Computed values

Within r2SCAN+rVV10 with HSE06 band edges, ZrO<sub>2</sub>(210) (polar orthorhombic hafnia structure) covered by Au(111) is found to have an electron injection barrier of 2.80 eV. Measurements on Au on ZrO2 find a Schottky barrier for electrons of 3.5 eV (ALD film on (100) Si, internal photoemission). the polar orthorhombic ZrO<sub>2</sub>(210)/hexagonal WC(11-20) interface was studied in r2SCAN+rVV10 (remark: an idealized interface; this method failed its lab check), where its relaxed-ion inverse interface capacitance equals 1.0 m²/F and its extra SiO₂-equivalent thickness with electronic and lattice screening equals 0.4 angstrom. Within r2SCAN+rVV10, the monolayer WS<sub>2</sub>/Mo(110) interface is found to have an energy per unit area to separate the interface into unrelaxed slabs of 1.607 J m⁻², an interlayer distance of 2.384 angstrom, a WF of the contact of 4.703 eV and a change in vacuum level upon adsorption of the 2D material of -0.172 eV. Within r2SCAN+rVV10, the D019 Ti<sub>3</sub>Al(10-10)/triclinic HfZrO<sub>4</sub>(110) [baddeleyite (110)] interface is found to have a smallest cross-interface atomic separation of 2.04 angstrom and an interface dipole (ID) of 0.76 eV. Within r2SCAN+rVV10, the orthorhombic Nb<sub>3</sub>B<sub>4</sub>(001)/tetragonal MgF<sub>2</sub>(110) interface (remark: this method failed a lab check: work of separation) is found to have a work of interfacial separation of 1.11 J m⁻². Within r2SCAN+rVV10, the orthorhombic LaFeO<sub>3</sub>(100)/cubic InAs(110) interface is found to have a work of interfacial separation of 0.75 J m⁻², a smallest cross-interface atomic separation of 2.16 angstrom and an interface dipole (ID) of -0.03 eV. Within DFT (r2SCAN), interfacial tellurium impurity on silicon lattice sites, TiSi(111) on Si(001) (incorporated dose: 0.56x10^14 at/cm2) (remark: an idealized interface; this method failed its lab check) is found to have an E<sub>seg</sub> (from bulk Si) of -1.70 eV, an impurity segregation energy (interface minus bulk TiSi) of -1.84 eV and a change in the conduction-band Schottky barrier with dopant segregation (doped − undoped) of -0.11 eV. tetragonal TiGa<sub>3</sub>(112) on a SiC(110) (F-43m) substrate was studied in r2SCAN+rVV10 with HSE06 band edges (remark: this method failed a lab check: a barrier's change between two metals on one substrate), where its electron injection barrier equals 0.65 eV and its hole injection barrier equals 1.57 eV. tetragonal Nb<sub>4</sub>O<sub>5</sub>(201) on a rhombohedral Th<sub>3</sub>N<sub>4</sub>(0001) substrate was studied in r2SCAN+rVV10 with HSE06 band edges (remark: this method failed a lab check: a barrier's change between two metals on one substrate), where its electron injection barrier equals 0.61 eV and its hole injection barrier equals 1.63 eV. Within r2SCAN+rVV10 with HSE06 band edges, a rock-salt NiO(100)/monoclinic SrBiO<sub>3</sub>(010) stack is found to have a barrier height for holes going from the film to the substrate of -0.93 eV and a barrier height for electrons going from the substrate to the film of 2.61 eV. amorphous SiO<sub>2</sub>/largely crystalline HfO<sub>2</sub> with a mixed oxide layer of 50% Ga and 50% Zr was studied in r2SCAN with HSE06's opening (remark: a learned potential made the glass), where its calculated band gap of the slab equals 5.101 eV. a cubic SrTiO<sub>3</sub>(100)/trigonal La<sub>2</sub>O<sub>3</sub>(0001) stack was studied in r2SCAN+rVV10 with HSE06 band edges, where its barrier height for holes going from the film to the substrate equals -0.28 eV and its barrier height for electrons going from the substrate to the film equals -2.22 eV.